DFT results

[r²SCAN] NaPd6Si4 in P-6m2, No. 187: E_form = -0.60 eV/atom